Computed values

B–Cl pair (neutral atoms, isolated), lowest-energy electronic solution found, classical scattering integral over the repulsive part of the pair potential, Cl impact on B at rest, energy as E_lab by scalar-relativistic r2SCAN (remark: not checked against measurements) → nuclear stopping power per unit atomic number density at 428 eV 301 eV Å², nuclear stopping power per unit atomic number density at 1284 eV 441 eV Å², nuclear stopping power per unit atomic number density at 4279 eV 580 eV Å², nuclear stopping power per unit atomic number density at 12838 eV 631 eV Å²
Hf/N-terminated HfN(100) with adsorbed CHNH2 by optB88-vdW//rev-vdW-DF2 (remark: the same calculation in rev-vdW-DF2 missed its lab check) → energy of formation from CH4(g), NH3(g) and H2(g) 1.42 eV
cobalt cluster (n = 6) on a monolayer WS2 support, adsorption only, no surface reaction by r2SCAN+rVV10 (remark: this method missed its lab check; rests on an intact structure that is metastable against reacting with the surface) → energy of the heaped or upright form less the flat-lying form -1.15 eV
silicon (100) surface in the 2×1 reconstruction with one fluorine atom at each end of every dimer, etch step (*O)2(*SiF)SiF + HF(g) → (*O)2SiF2 + *SiHF (HF breaking the Si-Si dimer bond; O inserted in two of its back bonds), lateral cell size: 1.18 nm² by HSE06-D3(BJ)//r2SCAN+rVV10 (remark: not checked against measurements) → E_ads = E(surface + reactant) − E(surface) − E(reactant) -0.22 eV, ΔE (separated reactants → product) -1.84 eV
orthorhombic NiSi [Pnma], MnP structure, setting with c > a > b, under uniaxial compressive stress along [010] by DFT-r2SCAN → ε_trans (⊥ load, ⊥ [100]) at ε_axial = −6% 2.7 %
(10-10) slab in vacuum with 6 cation layers cleaved from bulk wurtzite GaN (space group P6_3mc), 2×1 supercell, 2 HF adsorbed on each surface per 33 Å² cell by r2SCAN+rVV10 (remark: not checked against measurements) → γ_surf (mean of both faces, relative to the crystal and free HF at 0 K) -0.7 J m-2, energy relative to bulk wurtzite (P63mc) and isolated HF at 0 K -113.6 meV per cation, average adsorption energy E_ads per HF molecule, referenced to the clean slab (negative if favourable) -2.843 eV
gaseous RuMe(CO), name: carbonyl(methyl)ruthenium by ωB97M-V//ωB97X-D3(BJ) (remark: not checked against measurements; a ground state's spin is unsure) → adiabatic electron affinity E_ea 1.13 eV, vertical detachment energy (VDE) of the anion 1.93 eV
vinyltrimethylsilane adsorbed on α-cristobalite SiO2(101) with 4.9 single silanols per nm², coverage 0.61 per nm², intact by r2SCAN+rVV10 → surface distortion energy 0.06 eV, E(adsorbate in adsorbed geometry) − E(relaxed free adsorbate) 0.01 eV, E_int between the deformed adsorbate and surface -0.69 eV, nonlocal dispersion contribution to the adsorption energy -0.32 eV
amorphous In-Zn oxide (In:Zn = 1:1), In atom (bonded to 5 O and 1 H; to 5 O without the defect; 1.88 Å from the defect) at interstitial H (charge -1; as H on metal; nearest metals Zn at 1.7 Å, In at 1.9 Å, Zn at 2.5 Å, Zn at 3.2 Å and In at 3.3 Å) by HSE06 on r2SCAN geometries (remark: such values missed their lab check, which had only other elements; a learned potential made the glass; usually not the lowest form at this charge) → indium-115 quadrupolar coupling C_Q -237 MHz
HfO2 in non-crystalline form, reaction Hf-O + H2 → Hf-H + H-O of one molecule with one Hf-O bond, single typical site: bond length 2.2 Å, Hf under attack with 8 O neighbors, departing O with 3 Hf neighbors and angles to the bond of 103° and 144° by r2SCAN on r2SCAN+rVV10 geometries (remark: barely checked against measurements; a learned potential made the glass; other bonds change too; probably about 0.2 eV too low, to judge by coupled cluster on molecules; the search is unsure in glasses with a metal; the attacked bond doesn't fully break; a higher saddle may lie on the way) → saddle-point energy (isolated molecule + pristine glass taken as zero) 2.76 eV
gas-phase dissociative ionization e⁻ + InMe → In + CH3⁺ + 2 e⁻ by ωB97M-V//ωB97X-D3(BJ) (remark: not checked against measurements) → 0 K thermochemical threshold energy 11.95 eV
anosovite-type Ta3N5, ruthenium interstitial by r2SCAN with HSE06 band edges (remark: a lower state may be missing; a charge may not be stable; a further charge may be stable) → maximum stable charge state 6 e
amorphous mixed oxide of indium, gallium and zinc in the atomic proportions 3:1:1, O atom (neighbours Zn at 1.89 Å (which has 3 O), Zn at 1.97 Å (4 O), Zn at 2.04 Å (4 O), Zn at 2.12 Å (4 O); 3.14 Å from the defect) at an O vacancy (charge +2; the missing O was bonded to 1 In and 3 Zn; nearest metals Zn at 2.2 Å, Zn at 2.6 Å, In at 2.7 Å, Zn at 2.7 Å and Zn at 3.3 Å), broadening = 1 eV, energy calibrated to expt. ZnO peak by r2SCAN with half a core hole (remark: not checked against measurements; a learned potential made the glass) → X-ray absorption cross section at the single peak of the oxygen K edge 1.46 Mb
amorphous InGaZnO4 with 0.9 HF nm⁻² adsorbed on the clean surface, in-plane supercell area: 1.16 nm2 by r2SCAN+rVV10 (remark: one patch of a glass that a learned potential made) → number of severed backbonds in the slab cell 0.0
atomic C adsorbed on Si-terminated TiSi(210) (axes b < c < a) by RPBE//rev-vdW-DF2 (remark: the same calculation in rev-vdW-DF2 missed its lab check; the surface itself rearranges) → E_f (vs. CH4(g), H2(g)) 2.61 eV
vacuum-separated ZrO2 (001) slab containing 4 cation planes and constructed from the non-centrosymmetric orthorhombic structure (space group Pca2_1), polar c axis, 2 H2O adsorbed on each surface per 27 Å² cell, surfaces labeled by the as-cut polarization by LDA on r2SCAN+rVV10 geometries (remark: not checked against measurements) → relative energy of the parent bulk polymorph, referenced to bulk monoclinic P21/c 40.1 meV per cation
amorphous Ga2O3, Ga atom (bonded to 6 O; to 5 O without the defect; 3.21 Å from the defect) at interstitial H (charge -1; as a hydroxyl; nearest metals Ga at 2.2 Å, Ga at 2.7 Å, Ga at 3.0 Å, Ga at 3.2 Å and Ga at 3.3 Å) by DFT-r2SCAN (remark: not checked against measurements; a learned potential made the glass; metals trap two of the electrons, and in HSE06 such forms are almost never as stable as charge +1; includes a lasting rearrangement of the glass; without the cell's charged background, about 0.2 eV higher per unit of positive charge; with the core hole its sign may differ) → initial-state Ga 1s core-level shift (CLS) from the mean Ga binding energy in the defect-free film -0.54 eV, initial-state Ga 1s core-level binding energy shift relative to the same atom in the defect-free structure -0.76 eV
Zr–Mo pair (neutral atoms, isolated), lowest electronic state found, positive when Mo carries the partial positive charge by scalar-relativistic r2SCAN → dipole moment at a separation of 1.3 Å -0.18 D, dipole moment at a separation of 1.4 Å -0.47 D, dipole moment at a separation of 1.5 Å -0.78 D, dipole moment at a separation of 1.6 Å -1.07 D, dipole moment at a separation of 1.8 Å -1.08 D, dipole moment at a separation of 2 Å -0.67 D
reaction Ta((CH3)3CN)(N(CH3)2)(NH2)* → Ta((CH3)3CN)(NH2)* + N(CH3)2* on N-terminated ε-TaN(10-11) by harmonic transition-state theory on r2SCAN+rVV10//rev-vdW-DF2 (remark: the same calculation in rev-vdW-DF2 missed its lab check on barriers) → 200 °C forward rate constant, log10(k/s⁻¹) 2.0, 300 °C forward rate constant, log10(k/s⁻¹) 3.8, 400 °C forward rate constant, log10(k/s⁻¹) 5.1, log10 of the reverse rate constant in s⁻¹ at 300 °C, per site at unit coverages 3.2
C2H4 adsorbate on a clean InP(110) substrate, molecular adsorption, coverage 0.68 nm⁻² by r2SCAN+rVV10 (remark: this method missed its lab check) → electronic adsorption energy ΔE_ads, exothermic negative -0.60 eV
tetragonal MgHg2 [I4/mmm], DFT-r2SCAN optimised crystal structure by HSE06 + Boltzmann transport with a constant relaxation time (remark: the same calculation in r2SCAN missed its lab check on Hall coefficients for a constant mean free path; a component's sign depends on the scattering that is assumed) → initial slope dρ_H/dB of the ordinary Hall resistivity for B ∥ a at 295 K (negative if electron-like) -0.788 ×10⁻¹⁰ m³/C, low-field ordinary Hall coefficient R_H at 295 K for B ∥ c -2.58 ×10⁻¹⁰ m³/C, ordinary Hall effect (OHE) coefficient averaged over orientations at 295 K (weak field, negative for electrons) -1.39 ×10⁻¹⁰ m³/C
substitutional P on the Al site at the Σ3 (111)[1-10] symmetric tilt grain boundary of CsCl-type NiAl, replacing aluminum 1.8 Å from the grain-boundary plane, one solute atom for every 0.57 nm² by DFT-r2SCAN (remark: not checked against measurements) → E_seg relative to a substitutional site in bulk NiAl (negative if bound) -0.61 eV
aqueous cleavage of the Si-Ge bond of Si(OSiH3)3-GeH3 (a cluster model of SiGe under its native oxide) by water, microsolvated by 3 additional waters, in pure water, associative channel by LC-ωPBE-D3(BJ)/SMD//B3LYP-D4 (remark: this method missed its lab check) → Gibbs free energy of association of the separated reactants into the reactant complex at 25 °C 26.4 kJ/mol, G(TS1) − G(separated reactants) for Si–O formation at 25 °C 51.9 kJ/mol, Gibbs energy change from the separated reactants to the first intermediate (adduct) at 25 °C 49.7 kJ/mol, Gibbs free energy ΔG at 25 °C of the second transition state, in which the Si–Ge bond breaks and H is transferred, referenced to infinitely separated reactants 105.6 kJ/mol, Gibbs energy of the 2nd intermediate with respect to the infinitely separated reactants at 25 °C (bond ruptured, new group attached to the centre) 70.9 kJ/mol, G(product complex) − G(separated reactants) at 25 °C -81.9 kJ/mol
gas-phase dissociative ionization e⁻ + GaCl3(PMe3) → GaCl2(PMe3)⁺ + Cl + 2 e⁻ by ωB97M-V//ωB97X-D3(BJ) (remark: not checked against measurements) → 0 K thermochemical threshold energy 10.47 eV
α-Al2O3, sulfur-vacancy pair (S(O)–V(O)), at the lowest point of the migration energy curve by DFT-r2SCAN (remark: a rival form or path lies close; not checked against measurements) → minimum principal component of the elastic dipole tensor, charge state +2, Fermi level at the valence band maximum (positive for expansion) 12.3 eV, elastic dipole P_mid (intermediate eigenvalue, positive for outward expansion of the crystal), charge +2, E_F = VBM 21.6 eV, P_1 in the +2 charge state for E_F = E_v (elastic dipole principal values ordered P_1 ≥ P_2 ≥ P_3, positive for dilatation of the crystal) 43.7 eV
cubic RhZn [Pm-3m], DFT-r2SCAN optimised crystal structure by LAK + Boltzmann transport with a constant mean free path (remark: the same calculation in r2SCAN missed its lab check) → 295 K Hall concentration (unsigned, from the mean Hall coefficient) 3.96 ×10²² cm⁻³, carrier Hall mobility normalised to a mean free path of 1 nm at 295 K 2.14 cm2/V·s
Ge impurity at the Σ5 (210)[001] symmetric tilt grain boundary in face-centered cubic Cu, 0.86 nm² per solute atom by DFT-r2SCAN (remark: not checked against measurements) → FS segregation energy with the solute staying at the site exposed by cleavage, substitutional site in bulk Cu as zero (negative = bound) -0.93 eV
amorphous mixed oxide of indium, gallium and zinc in the atomic proportions 1:1:2, O atom (bonded to 1 Ga and 3 Zn at 1.84 to 2.07 Å), quenched, defect-free, sample ID 3 by HSE06 on r2SCAN geometries (remark: such values missed their lab check; a learned potential made the glass; the sign means little, as η is near 1) → ¹⁷O C_Q 1.94 MHz
tetragonal LaIr2As2 [P4/nmm] by DFT-r2SCAN → a-axis length 4.319 Å, lattice parameter c 10.016 Å
amorphous Ga-Zn mixed oxide with a molar Ga-to-Zn ratio of 1:1, Ga atom (neighbours O at 1.82, 1.83 and 1.85 Å; nearest metal Zn at 3.14 Å; 1.9 Å from the defect) at an O vacancy (charge +1; the missing O was bonded to 2 Ga and 1 Zn; nearest metals Ga at 1.8 Å, Ga at 1.9 Å, Zn at 2.6 Å, Ga at 3.5 Å and Ga at 3.8 Å) by DFT-r2SCAN (remark: a learned potential made the glass; this form is never the stable one in HSE06) → spin-up minus spin-down s-electron count in the atomic PAW sphere 0.035 electrons, α minus β p-electron population in the atom's PAW sphere 0.059 electrons, d component of the site-projected spin magnetisation (PAW sphere) 0.011 electrons
clean W(110), C atom (bonded to 3 H and C; C-C 1.51 Å) of intact adsorbed acetone, 0.88 nm⁻² coverage by r2SCAN+rVV10 → distance from C to its nearest bonded H neighbour 1.09 Å, largest bond length d(C–H) 1.10 Å, height above the topmost non-hydrogen atom of the adsorbate-free surface 3.2 Å
bilayer of α-In2Se3-type Ga2S3 (fourfold side down) in AbBcA BcCaB stacking, atomic planes listed from the bottom, A/B/C for anions and a/b/c for cations by DFT (LDA) (remark: not checked against measurements) → spacing of the atomic planes bounding the van der Waals gap 2.959 Å, change in electrostatic potential from the bottom vacuum to the top vacuum -2929.3 mV, rigid-layer shear mode frequency 17.4 cm^-1, interlayer breathing mode of rigid layers 27.2 cm^-1